DFT results

Crystal  Symmetry  Case  Theory  Result
Ta4Mo3  P6/mmm  -  DFT-LDA  formation energy per atom 0.0 eV atom⁻¹
Si6GeCSn4  C2  +2.4% biaxial strain in the (001) plane  HISS  volume 23 Å3/atom
YZn2  P-62m  -  GGA-PBEsol  lowest Γ-point phonon frequency excluding acoustic modes (imaginary reported as negative) 91.13 cm^-1; ab-plane electron-phonon resistivity at 300 K 65.68 μΩ·cm; ρph(300 K) along c 47.53 μΩ·cm; electron-phonon interaction constant lambda 0.637; electronic mean free path ℓ at 300 K 2.816 nm
SnGeSi  P-3m1  -  r²SCAN  cell parameter a 4.162 Å; c 10.25 Å; D_calc 4.738 g/cm3; ⟨dNN⟩ 2.464 Å